Relaxed structures from a DFT study of Cu on Ga's site at the Ga core of the Lomer edge dislocation in GaP (F-43m)

They can include metastable forms and reference structures, such as a clean host or a free molecule. Learned potentials proposed many of the starting structures, and made any amorphous part.

The defect in the dipole's cell (CuGa279P280, charge -1, net moment 1 μB), relaxed in r2SCAN:
560
Lattice="19.1433 -19.3605 -1.9294 19.1434 19.3605 1.9258 0 0 15.4207" pbc="T T T"
Ga 19.179 -17.297 -0.001
P 17.369 -15.867 -0.001
P 21.193 -15.919 -0.001
Ga 19.657 -11.77 -0.001
Ga 23.495 -11.802 0.003
Ga 15.908 -11.669 -0.001
Ga 12.146 -11.505 -0.001
P 21.591 -10.386 -0.003
P 25.486 -10.446 -0.004
P 10.207 -10.253 -0.001
P 14.077 -10.259 -0.001
P 17.819 -10.335 -0.001
Ga 8.294 -6.412 -0.001
Ga 12.12 -6.412 -0.001
Ga 15.87 -6.306 -0.001
Ga 19.589 -6.218 -0.002
Ga 23.445 -6.205 -0.003
Ga 27.376 -6.13 -0.001
Ga 31.325 -6.13 -0.001
P 10.207 -5.161 -0.001
P 6.46 -5.021 0
P 13.954 -5.021 0
P 17.655 -4.836 -0.001
P 21.464 -4.822 -0.002
P 25.352 -4.768 -0.003
P 33.349 -4.769 -0.003
P 29.351 -4.656 -0.002
Ga 8.995 -1.186 -0.001
Ga 11.417 -1.184 0.001
Ga 5.331 -0.784 0.001
Ga 15.081 -0.784 0.001
Ga 1.478 -0.707 0.001
Ga 18.935 -0.707 0
Ga 22.824 -0.667 -0.002
Ga 35.877 -0.666 -0.003
Ga 26.778 -0.575 -0.002
Ga 31.923 -0.575 -0.003
P 18.793 -18.644 1.926
Ga 17.585 -14.505 1.926
Ga 21.402 -14.547 1.925
P 23.403 -13.203 1.925
P 19.541 -13.139 1.926
P 15.835 -12.994 1.927
Ga 10.207 -8.961 1.927
Ga 14.068 -8.965 1.927
Ga 17.822 -8.994 1.926
Ga 21.596 -8.996 1.925
Ga 25.477 -9.024 1.925
P 8.272 -7.703 1.927
P 12.141 -7.703 1.927
P 15.946 -7.623 1.927
P 19.687 -7.587 1.926
P 23.525 -7.606 1.925
P 27.416 -7.563 1.925
Ga 10.207 -3.882 1.927
Ga 6.578 -3.711 1.927
Ga 13.836 -3.71 1.927
Ga 17.459 -3.477 1.927
Ga 21.278 -3.447 1.926
Ga 25.219 -3.372 1.925
Ga 33.483 -3.372 1.925
Ga 29.351 -3.226 1.925
P 8.454 -2.429 1.927
P 11.96 -2.428 1.928
P 4.92 -2.124 1.929
P 15.493 -2.123 1.928
P 19.279 -2.059 1.927
P 23.14 -2.029 1.926
P 35.561 -2.029 1.925
P 27.149 -1.927 1.926
P 31.552 -1.927 1.925
Ga 7.91 1.843 1.935
Ga 12.502 1.844 1.939
Ga 3.91 2.025 1.931
Ga 16.503 2.026 1.931
Ga 20.378 2.064 1.927
Ga 24.17 2.12 1.926
Ga 34.532 2.121 1.924
Ga 27.7 2.575 1.925
Ga 31.001 2.575 1.925
P 6.011 3.331 1.94
P 14.401 3.332 1.943
P 18.364 3.441 1.929
P 22.188 3.493 1.927
P 25.756 3.771 1.926
P 32.945 3.771 1.925
P 29.351 4.121 1.925
Ga 16.062 7.557 1.934
Ga 19.901 7.59 1.928
Ga 23.649 7.692 1.926
Ga 27.412 7.856 1.926
P 10.207 8.874 1.935
P 14.07 8.913 1.928
P 17.966 8.974 1.927
P 21.738 9.025 1.926
P 25.48 9.101 1.926
Ga 19.968 13.142 1.926
Ga 23.687 13.054 1.926
Ga 16.113 13.155 1.927
P 18.093 14.539 1.926
P 21.902 14.524 1.926
P 10.201 2.976 2.024
Ga 8.254 7.403 1.976
Ga 12.158 7.4 1.981
Ga 23.495 -11.803 3.846
P 8.288 5.938 3.85
Ga 19.18 -17.297 3.853
P 17.37 -15.867 3.853
P 21.194 -15.919 3.851
Ga 19.657 -11.77 3.852
Ga 15.909 -11.668 3.854
Ga 12.146 -11.504 3.854
P 21.591 -10.386 3.853
P 25.488 -10.448 3.852
P 10.207 -10.253 3.855
P 14.077 -10.259 3.854
P 17.82 -10.335 3.854
Ga 8.294 -6.412 3.855
Ga 12.12 -6.412 3.855
Ga 15.87 -6.306 3.854
Ga 19.589 -6.218 3.854
Ga 23.445 -6.205 3.853
Ga 27.376 -6.13 3.851
Ga 31.325 -6.13 3.852
P 10.207 -5.161 3.855
P 6.46 -5.021 3.855
P 13.954 -5.021 3.855
P 17.655 -4.836 3.854
P 21.464 -4.822 3.854
P 25.352 -4.768 3.853
P 33.349 -4.769 3.853
P 29.351 -4.656 3.853
Ga 8.995 -1.183 3.854
Ga 11.418 -1.183 3.855
Ga 5.335 -0.781 3.855
Ga 15.078 -0.781 3.855
Ga 1.48 -0.705 3.855
Ga 18.934 -0.706 3.854
Ga 22.823 -0.666 3.854
Ga 35.878 -0.666 3.852
Ga 26.778 -0.575 3.853
Ga 31.923 -0.575 3.853
P 7.426 0.517 3.854
P 12.988 0.517 3.856
P 3.527 0.673 3.855
P 16.887 0.673 3.854
P 20.764 0.717 3.854
P 24.653 0.787 3.854
P 34.049 0.788 3.852
P 28.23 1.294 3.853
P 30.471 1.294 3.853
Cu 10.206 4.475 3.854
Ga 6.194 4.756 3.853
Ga 14.22 4.757 3.857
Ga 18.156 4.814 3.855
Ga 21.973 4.855 3.854
Ga 25.659 5.094 3.853
Ga 33.043 5.094 3.853
Ga 29.351 5.369 3.853
P 12.125 5.939 3.859
P 16.154 6.157 3.855
P 20.017 6.221 3.854
P 23.722 6.366 3.853
P 27.418 6.573 3.853
P 31.283 6.573 3.853
Ga 10.207 10.317 3.854
Ga 14.081 10.337 3.855
Ga 17.962 10.364 3.855
Ga 21.735 10.366 3.854
Ga 25.489 10.395 3.853
P 23.611 11.738 3.853
P 12.142 11.798 3.855
P 16.033 11.755 3.855
P 19.87 11.773 3.854
Ga 18.28 15.914 3.854
Ga 22.098 15.883 3.854
P 20.278 17.302 3.854
P 10.209 2.976 5.686
Ga 8.258 7.4 5.729
Ga 12.161 7.403 5.733
P 18.793 -18.644 5.781
Ga 21.404 -14.55 5.777
Ga 17.587 -14.506 5.781
P 23.412 -13.203 5.776
P 19.546 -13.139 5.78
P 15.838 -12.994 5.782
Ga 10.207 -8.961 5.782
Ga 14.069 -8.965 5.782
Ga 17.823 -8.994 5.781
Ga 21.597 -8.997 5.78
Ga 25.481 -9.026 5.776
P 8.272 -7.703 5.783
P 12.142 -7.703 5.782
P 15.947 -7.623 5.782
P 19.688 -7.588 5.781
P 23.527 -7.608 5.782
P 27.417 -7.565 5.779
Ga 10.207 -3.882 5.783
Ga 6.577 -3.711 5.782
Ga 13.836 -3.71 5.782
Ga 17.459 -3.477 5.782
Ga 21.278 -3.447 5.781
Ga 25.219 -3.372 5.781
Ga 33.483 -3.372 5.781
Ga 29.351 -3.226 5.78
P 8.454 -2.428 5.782
P 11.96 -2.428 5.783
P 4.92 -2.123 5.782
P 15.494 -2.123 5.781
P 19.279 -2.059 5.781
P 23.14 -2.029 5.781
P 35.561 -2.029 5.78
P 27.15 -1.927 5.781
P 31.552 -1.927 5.781
Ga 7.913 1.843 5.771
Ga 12.502 1.842 5.775
Ga 3.912 2.026 5.778
Ga 16.503 2.026 5.778
Ga 20.378 2.064 5.781
Ga 24.17 2.12 5.781
Ga 34.532 2.121 5.78
Ga 27.7 2.575 5.781
Ga 31.001 2.575 5.78
P 6.014 3.332 5.767
P 14.402 3.331 5.769
P 18.364 3.441 5.78
P 22.188 3.493 5.782
P 25.756 3.771 5.781
P 32.945 3.771 5.78
P 29.351 4.121 5.78
Ga 16.063 7.558 5.777
Ga 19.901 7.59 5.781
Ga 23.649 7.692 5.781
Ga 27.412 7.856 5.781
P 10.208 8.874 5.774
P 14.072 8.914 5.784
P 17.967 8.974 5.783
P 21.738 9.026 5.781
P 25.481 9.101 5.781
Ga 19.969 13.143 5.782
Ga 23.687 13.054 5.781
Ga 16.114 13.155 5.783
P 18.094 14.539 5.782
P 21.902 14.524 5.782
Ga 10.209 4.447 7.635
Ga 19.176 -17.298 7.708
P 17.368 -15.866 7.708
P 21.189 -15.918 7.707
Ga 19.659 -11.771 7.708
Ga 23.497 -11.809 7.704
Ga 15.91 -11.669 7.709
Ga 12.146 -11.505 7.71
P 25.495 -10.459 7.704
P 21.595 -10.388 7.707
P 10.207 -10.253 7.71
P 14.078 -10.26 7.709
P 17.822 -10.336 7.709
Ga 8.294 -6.412 7.711
Ga 12.12 -6.412 7.71
Ga 15.871 -6.307 7.71
Ga 19.59 -6.218 7.709
Ga 23.446 -6.207 7.709
Ga 27.378 -6.131 7.706
Ga 31.324 -6.131 7.707
P 10.207 -5.161 7.71
P 6.459 -5.022 7.71
P 13.955 -5.021 7.71
P 17.656 -4.836 7.709
P 21.465 -4.823 7.709
P 25.353 -4.77 7.708
P 33.348 -4.77 7.708
P 29.351 -4.657 7.708
Ga 8.996 -1.186 7.709
Ga 11.418 -1.185 7.711
Ga 5.333 -0.784 7.708
Ga 15.082 -0.784 7.708
Ga 1.479 -0.706 7.709
Ga 18.935 -0.706 7.708
Ga 22.824 -0.666 7.709
Ga 35.877 -0.666 7.707
Ga 26.779 -0.575 7.708
Ga 31.923 -0.575 7.708
P 7.428 0.519 7.7
P 12.987 0.517 7.702
P 3.527 0.673 7.706
P 16.888 0.673 7.705
P 20.765 0.716 7.708
P 24.654 0.787 7.709
P 34.048 0.788 7.707
P 28.23 1.294 7.708
P 30.471 1.294 7.708
Ga 6.163 4.71 7.695
Ga 14.252 4.71 7.697
Ga 18.154 4.81 7.707
Ga 21.971 4.854 7.709
Ga 25.658 5.094 7.708
Ga 33.044 5.094 7.708
Ga 29.351 5.369 7.708
P 8.25 5.971 7.686
P 12.166 5.973 7.688
P 16.146 6.158 7.706
P 20.012 6.221 7.709
P 23.72 6.366 7.708
P 27.417 6.573 7.708
P 31.284 6.573 7.708
Ga 10.207 10.315 7.696
Ga 14.078 10.336 7.707
Ga 17.961 10.363 7.709
Ga 21.735 10.366 7.709
Ga 25.489 10.395 7.709
P 23.611 11.737 7.709
P 12.141 11.796 7.709
P 16.032 11.753 7.712
P 19.869 11.773 7.71
Ga 18.279 15.914 7.71
Ga 22.098 15.883 7.709
P 20.278 17.302 7.708
P 18.792 -18.644 9.636
Ga 21.402 -14.552 9.636
Ga 17.587 -14.506 9.636
P 23.41 -13.202 9.635
P 19.546 -13.138 9.636
P 15.838 -12.994 9.637
Ga 10.207 -8.962 9.637
Ga 14.069 -8.966 9.637
Ga 17.824 -8.995 9.637
Ga 21.6 -8.999 9.636
Ga 25.486 -9.032 9.635
P 8.272 -7.704 9.638
P 12.142 -7.704 9.637
P 15.948 -7.624 9.637
P 19.69 -7.589 9.636
P 23.531 -7.613 9.635
P 27.418 -7.566 9.635
Ga 10.207 -3.881 9.637
Ga 6.576 -3.712 9.638
Ga 13.838 -3.712 9.637
Ga 17.461 -3.478 9.637
Ga 21.279 -3.447 9.636
Ga 25.22 -3.372 9.636
Ga 33.482 -3.373 9.636
Ga 29.351 -3.226 9.636
P 8.452 -2.428 9.637
P 11.962 -2.429 9.638
P 4.92 -2.124 9.637
P 15.494 -2.123 9.636
P 19.279 -2.058 9.636
P 23.14 -2.03 9.636
P 35.561 -2.03 9.635
P 27.15 -1.927 9.636
P 31.552 -1.927 9.635
Ga 7.864 1.831 9.629
Ga 12.55 1.83 9.63
Ga 3.894 2.017 9.635
Ga 16.52 2.016 9.635
Ga 20.382 2.063 9.636
Ga 24.171 2.12 9.636
Ga 34.531 2.121 9.635
Ga 27.7 2.576 9.636
Ga 31.001 2.575 9.636
P 10.207 2.986 9.614
P 5.995 3.332 9.632
P 14.42 3.332 9.634
P 18.369 3.443 9.636
P 22.19 3.494 9.637
P 25.757 3.771 9.636
P 32.945 3.772 9.635
P 29.351 4.122 9.636
Ga 8.273 7.404 9.622
Ga 12.142 7.404 9.625
Ga 16.06 7.552 9.634
Ga 19.899 7.589 9.636
Ga 23.648 7.692 9.636
Ga 27.411 7.856 9.636
P 10.207 8.879 9.633
P 14.063 8.902 9.635
P 17.962 8.971 9.637
P 21.736 9.025 9.636
P 25.48 9.1 9.636
Ga 19.968 13.142 9.637
Ga 23.687 13.054 9.636
Ga 16.112 13.154 9.639
P 18.093 14.538 9.638
P 21.902 14.524 9.636
Ga 19.176 -17.298 11.564
P 17.368 -15.866 11.564
P 21.189 -15.918 11.565
Ga 19.659 -11.771 11.564
Ga 23.497 -11.809 11.567
Ga 15.91 -11.669 11.565
Ga 12.146 -11.505 11.565
P 25.494 -10.458 11.566
P 21.595 -10.388 11.564
P 10.207 -10.254 11.565
P 14.078 -10.26 11.565
P 17.822 -10.336 11.564
Ga 8.294 -6.412 11.565
Ga 12.12 -6.412 11.565
Ga 15.871 -6.307 11.564
Ga 19.59 -6.219 11.563
Ga 23.446 -6.206 11.562
Ga 27.378 -6.131 11.565
Ga 31.324 -6.131 11.565
P 10.207 -5.161 11.565
P 6.459 -5.022 11.565
P 13.955 -5.022 11.565
P 17.656 -4.837 11.564
P 21.465 -4.822 11.563
P 25.353 -4.77 11.563
P 33.348 -4.77 11.563
P 29.351 -4.657 11.563
Ga 8.995 -1.188 11.565
Ga 11.418 -1.187 11.564
Ga 5.329 -0.786 11.565
Ga 15.085 -0.786 11.565
Ga 1.476 -0.709 11.566
Ga 18.938 -0.709 11.564
Ga 22.825 -0.667 11.564
Ga 35.876 -0.667 11.562
Ga 26.779 -0.575 11.563
Ga 31.923 -0.575 11.563
P 7.429 0.519 11.564
P 12.985 0.519 11.566
P 3.524 0.671 11.565
P 16.89 0.671 11.565
P 20.766 0.716 11.564
P 24.654 0.787 11.564
P 34.048 0.788 11.562
P 28.23 1.295 11.563
P 30.471 1.295 11.563
Ga 10.207 4.452 11.565
Ga 6.156 4.71 11.564
Ga 14.258 4.71 11.566
Ga 18.156 4.808 11.565
Ga 21.971 4.854 11.564
Ga 25.657 5.094 11.564
Ga 33.044 5.094 11.563
Ga 29.351 5.369 11.563
P 8.248 5.97 11.564
P 12.166 5.97 11.566
P 16.148 6.158 11.565
P 20.012 6.222 11.565
P 23.72 6.366 11.564
P 27.417 6.573 11.563
P 31.284 6.573 11.563
Ga 10.207 10.317 11.565
Ga 14.072 10.328 11.566
Ga 17.958 10.361 11.565
Ga 21.733 10.365 11.564
Ga 25.488 10.394 11.564
P 16.027 11.747 11.565
P 23.61 11.737 11.564
P 12.14 11.794 11.565
P 19.867 11.771 11.564
Ga 18.279 15.914 11.564
Ga 22.097 15.882 11.564
P 20.278 17.302 11.563
P 18.792 -18.644 13.492
Ga 21.404 -14.55 13.494
Ga 17.587 -14.506 13.492
P 23.411 -13.202 13.495
P 19.546 -13.139 13.492
P 15.837 -12.994 13.492
Ga 10.207 -8.962 13.492
Ga 14.069 -8.966 13.492
Ga 17.823 -8.995 13.492
Ga 21.597 -8.997 13.491
Ga 25.48 -9.024 13.494
P 8.272 -7.703 13.492
P 12.142 -7.703 13.492
P 15.947 -7.623 13.492
P 19.688 -7.588 13.491
P 23.526 -7.607 13.489
P 27.417 -7.565 13.492
Ga 10.207 -3.882 13.493
Ga 6.576 -3.712 13.493
Ga 13.837 -3.711 13.492
Ga 17.46 -3.478 13.492
Ga 21.279 -3.447 13.491
Ga 25.219 -3.372 13.491
Ga 33.482 -3.372 13.491
Ga 29.351 -3.226 13.491
P 8.452 -2.429 13.492
P 11.961 -2.428 13.493
P 4.919 -2.124 13.493
P 15.493 -2.123 13.494
P 19.279 -2.059 13.493
P 23.14 -2.029 13.491
P 35.561 -2.029 13.49
P 27.15 -1.927 13.491
P 31.552 -1.927 13.49
Ga 7.864 1.83 13.5
Ga 12.55 1.831 13.502
Ga 3.894 2.016 13.495
Ga 16.52 2.017 13.495
Ga 20.382 2.063 13.492
Ga 24.171 2.12 13.492
Ga 34.531 2.121 13.49
Ga 27.7 2.575 13.491
Ga 31.001 2.575 13.491
P 10.206 2.986 13.517
P 5.994 3.332 13.496
P 14.419 3.332 13.498
P 18.369 3.443 13.494
P 22.19 3.494 13.492
P 25.757 3.771 13.491
P 32.944 3.772 13.491
P 29.351 4.122 13.491
Ga 8.272 7.405 13.505
Ga 12.142 7.404 13.508
Ga 16.06 7.551 13.497
Ga 19.899 7.589 13.493
Ga 23.648 7.692 13.492
Ga 27.411 7.856 13.491
P 10.207 8.879 13.497
P 14.063 8.901 13.497
P 17.962 8.971 13.494
P 21.736 9.025 13.492
P 25.479 9.1 13.491
Ga 19.967 13.141 13.492
Ga 23.686 13.053 13.491
Ga 16.112 13.153 13.492
P 18.092 14.538 13.491
P 21.901 14.523 13.491
P 7.426 0.517 15.428
P 12.985 0.519 15.431
P 3.525 0.672 15.425
P 16.887 0.673 15.424
P 20.765 0.717 15.42
P 24.653 0.787 15.419
P 34.048 0.787 15.418
P 28.23 1.294 15.418
P 30.471 1.294 15.418
Ga 6.162 4.71 15.433
Ga 14.251 4.71 15.435
Ga 18.153 4.81 15.423
Ga 21.971 4.854 15.42
Ga 25.657 5.094 15.419
Ga 33.044 5.094 15.418
Ga 29.351 5.369 15.418
P 8.248 5.973 15.441
P 12.164 5.972 15.444
P 16.145 6.158 15.425
P 20.012 6.221 15.421
P 23.72 6.366 15.419
P 27.417 6.572 15.419
P 31.284 6.573 15.418
Ga 10.207 10.314 15.434
Ga 14.077 10.335 15.425
Ga 17.96 10.363 15.421
Ga 21.734 10.366 15.419
Ga 25.489 10.395 15.419
P 23.611 11.737 15.419
P 12.14 11.796 15.421
P 16.031 11.752 15.419
P 19.869 11.773 15.419
Ga 18.279 15.913 15.419
Ga 22.096 15.882 15.419
P 20.278 17.302 15.42
Ga 10.205 4.447 15.495
